When Zr2Pd2Zn3 (space group C2/m) is calculated with DFT (r2SCAN), the interband ε2 (3 eV) is 11 and the interband ε2 (5 eV) is 9.7.

When Mg$_2$IrIn (space group I$\bar{4}$m2) is calculated with DFT (r2SCAN), the interband ε2 (3 eV) is 17 and the interband ε2 (5 eV) is 7.8.

We ran DFT (r2SCAN) on CaMgGe$_2$ (space group Pnma) and found that its interband ε2 (0.5 eV) is 21, its interband ε2 (0.75 eV) is 24, its interband ε2 (1 eV) is 17, its interband ε2 (1.25 eV) is 15, its interband ε2 (1.5 eV) is 15 and its interband ε2 (2 eV) is 13.

When Ca$_2$Rh$_2$Ga$_3$ (space group C2/m) is calculated with DFT (r2SCAN), the interband ε2 (0.5 eV) is 65, the interband ε2 (0.75 eV) is 44, the interband ε2 (1 eV) is 31, the interband ε2 (1.25 eV) is 28, the interband ε2 (1.5 eV) is 18 and the interband ε2 (2 eV) is 11.

When CaLaNi4In2 (space group Pmm2) is calculated with DFT (r2SCAN), the interband ε2 (0.5 eV) is 70, the interband ε2 (0.75 eV) is 59, the interband ε2 (1 eV) is 37, the interband ε2 (1.25 eV) is 28, the interband ε2 (1.5 eV) is 21 and the interband ε2 (2 eV) is 15.

When ScMgRh2 (space group Fm-3m) is calculated with DFT (r2SCAN), the interband ε2 (0.5 eV) is 14, the interband ε2 (0.75 eV) is 57, the interband ε2 (1 eV) is 22, the interband ε2 (1.25 eV) is 20, the interband ε2 (1.5 eV) is 22 and the interband ε2 (2 eV) is 11.

We ran DFT (r2SCAN) on MgGa$_3$ (space group Pm$\bar{3}$m) and found that its interband ε2 (0.5 eV) is 146, its interband ε2 (0.75 eV) is 109, its interband ε2 (1 eV) is 111, its interband ε2 (1.25 eV) is 69, its interband ε2 (1.5 eV) is 38 and its interband ε2 (2 eV) is 16.

When YSc$_2$MgIn$_4$ (space group R$\bar{3}$m) is calculated with DFT (r2SCAN), the interband ε2 (3 eV) is 13 and the interband ε2 (5 eV) is 7.1.

We ran DFT (r2SCAN) on Sn (space group I4/m) and found that its interband ε2 (3 eV) is 7.4 and its interband ε2 (5 eV) is 2.5.

When Y5MgAl3 (space group P63/mcm) is calculated with DFT (r2SCAN), the interband ε2 (0.5 eV) is 49, the interband ε2 (0.75 eV) is 39, the interband ε2 (1 eV) is 41, the interband ε2 (1.25 eV) is 31, the interband ε2 (1.5 eV) is 24 and the interband ε2 (2 eV) is 12.

We ran DFT (r2SCAN) on Sc$_4$PdGa$_3$ (space group P4/mmm) and found that its interband ε2 (0.5 eV) is 23, its interband ε2 (0.75 eV) is 36, its interband ε2 (1 eV) is 44, its interband ε2 (1.25 eV) is 37, its interband ε2 (1.5 eV) is 32 and its interband ε2 (2 eV) is 22.

We ran r²SCAN+rVV10 on In$_5$P$_3$Te$_3$ (space group Pmm2) and found that its interband ε2 (0.5 eV) is 0.56, its interband ε2 (0.75 eV) is 0.36, its interband ε2 (1 eV) is 0.39, its interband ε2 (1.25 eV) is 1.4, its interband ε2 (1.5 eV) is 1.7 and its interband ε2 (2 eV) is 4.0.

When Pd$_2$Au$_5$In$_4$ (space group P2/m) is calculated with DFT (r2SCAN), the interband ε2 (0.5 eV) is 87, the interband ε2 (0.75 eV) is 102, the interband ε2 (1 eV) is 63, the interband ε2 (1.25 eV) is 43, the interband ε2 (1.5 eV) is 30 and the interband ε2 (2 eV) is 14.

We ran DFT (r2SCAN) on Ca$_{12}$Cu$_6$In (space group Im$\bar{3}$) and found that its interband ε2 (3 eV) is 5.2 and its interband ε2 (5 eV) is 2.8.

We ran DFT (r2SCAN) on SrRh$_2$Zn$_2$ (space group I4/mmm) and found that its interband ε2 (3 eV) is 12 and its interband ε2 (5 eV) is 4.5.

When LaW2Ge2C (space group P4/mmm) is calculated with DFT (r2SCAN), the interband ε2 (3 eV) is 14 and the interband ε2 (5 eV) is 10.

We ran DFT (r2SCAN) on Ba$_2$Pd$_6$InSi (space group R$\bar{3}$m) and found that its interband ε2 (0.5 eV) is 56, its interband ε2 (0.75 eV) is 44, its interband ε2 (1 eV) is 29, its interband ε2 (1.25 eV) is 30, its interband ε2 (1.5 eV) is 23 and its interband ε2 (2 eV) is 16.

When LaPt$_3$In$_3$ (space group P6$_3$/m) is calculated with DFT (r2SCAN), the interband ε2 (0.5 eV) is 73, the interband ε2 (0.75 eV) is 59, the interband ε2 (1 eV) is 56, the interband ε2 (1.25 eV) is 30, the interband ε2 (1.5 eV) is 22 and the interband ε2 (2 eV) is 14.

When Pd$_8$GeBi$_2$ (space group C2/m) is calculated with DFT (r2SCAN), the interband ε2 (3 eV) is 11 and the interband ε2 (5 eV) is 6.9.

We ran r²SCAN+rVV10 on Ta$_3$NbS$_8$ (space group R$\bar{3}$m) and found that its interband ε2 (0.5 eV) is 0.68, its interband ε2 (0.75 eV) is 0.77, its interband ε2 (1 eV) is 7.7, its interband ε2 (1.25 eV) is 9.4, its interband ε2 (1.5 eV) is 8.9 and its interband ε2 (2 eV) is 6.1.

When Pd$_8$InSb$_2$ (space group C2/m) is calculated with DFT (r2SCAN), the interband ε2 (3 eV) is 10 and the interband ε2 (5 eV) is 6.0.

We ran DFT (r2SCAN) on Mg$_2$Ni$_3$Al (space group P6$_3$/mmc) and found that its interband ε2 (3 eV) is 10 and its interband ε2 (5 eV) is 6.3.

We ran DFT (r2SCAN) on Zr2IrAs (space group P21/m) and found that its interband ε2 (3 eV) is 17 and its interband ε2 (5 eV) is 12.

When Ba$_2$Pd$_3$Ga$_2$ (space group C2/m) is calculated with DFT (r2SCAN), the interband ε2 (3 eV) is 11 and the interband ε2 (5 eV) is 4.4.